DFT results

When a neutral P interstitial in PbBPO5 (P3121) (24-atom cell) is calculated with DFT (PBEsol), the net magnetic moment of the simulation cell (spin only) is 1 μB and the highest spin magnetic moment among all atomic sites is 0.135 μB.